DFT results

We ran r²SCAN on CaYSi4 in I-4m2, No. 119 and found that its distance between nearest silicon atoms is 2.26 Å, its shortest Y–Si bond length is 3.03 Å and its shortest Ca–Si bond length is 3.05 Å.

When NiPt3Si4 in P21/m, No. 11 is calculated with r²SCAN, the shortest Ni–Si bond length is 2.32 Å and the shortest Pt–Si bond length is 2.36 Å.

We ran r²SCAN+U on RbK2NpCl6 in P21/c, No. 14 and found that its shortest Np–Cl bond length is 2.74 Å, its shortest K–Cl bond length is 3.15 Å and its shortest Rb–Cl bond length is 3.16 Å.

When NbNiSe5 in Cmcm, No. 63 is calculated with r²SCAN+rVV10, the shortest Ni–Se bond length is 2.37 Å and the shortest Nb–Se bond length is 2.61 Å.